First-principles data

crystal; space group; functional; calculated direct gap E_g,dir [eV]
InAl₃P₄; #160; DD-r2SCANH; 3.164
Mg₃CdO₄; #187; revPBE0; 3.897
H₂AlCl₅; #1; rVV10; 4.916
CdIn₂PbCl₆; #146; PBEsol; 2.521